Computed values

Task: estimate the r²SCAN+rVV10 result for the band of the rock of CH3 bonded to N (mixed with the N-C stretch of CH2 bonded to C and N; rock of CH3 bonded to C; the higher in wavenumber of 2 such; 2 modes per cell) at the reacting site after the step O-H* + Hf(NEtMe)4 → O-Hf(NEtMe)3* + HNEtMe on amorphous SiO2 with 4.1 OH/nm² (1.5 nm² cell) (remark: one small patch, and a learned potential made the glass; the product may have lower forms).
Answer: proportion of the band due to the named motion 39 %

Task: estimate the r²SCAN+rVV10 result for the band of the twist of CH2 bonded to C and N (one mode per cell) at the reacting site after the step Si-H* + Hf(NEtMe)4 → Si-NEtMe* + HfH(NEtMe)3 on dimerized Si(100) slab (2×1 reconstruction, one terminal H per dimer atom) (1.2 nm² cell) (remark: the product may have lower forms).
Answer: proportion of the band due to the named motion 61 %